| Compound | Case | Method | Remark | Result |
|---|---|---|---|---|
| O vacancy in a stack of monoclinic HfO2(001) sandwiched between Ti3AlC(001) electrodes | site in the monoclinic-phase HfO2 film with 4 Hf bonds, 4.1 Å from the electrode's outermost plane at interface 1, 7.5×10¹³ cm⁻² | LAK | one site in one model | defect-to-electrode electron transfer (Bader charge analysis) -0.08 |
| H_O in the a-HfO2/a-SiO2 stack between TiN(001) contacts with 1.7 excess O per nm² | interface 2 (with the amorphous SiO2), 2.1 Å from the electrode's outermost plane, site with 1 Si + 1 Ti neighbours, 8.6×10¹³ per cm² | HSE06 hybrid DFT | one site in one model | defect-to-electrode electron transfer (Bader charge analysis) 0.53; hydrogen Bader charge -0.72 e |